Calculated properties

Task: estimate the r2SCAN meta-GGA result for Mg3SeO6 in R-3 (T = 600 K).
Answer: phononic part of the thermal conductivity 5.8 W/m·K, phonon thermal conductivity of the isotopically pure crystal 5.9 W/m·K, polycrystalline lattice thermal conductivity (100 nm grain size) 4.7 W/m·K, thermal diffusivity of the lattice 1.6 mm²/s, CV per unit volume 3.69 MJ/(m³ K) and anharmonic phonon line width in % of frequency (heat-capacity-weighted average) 3.2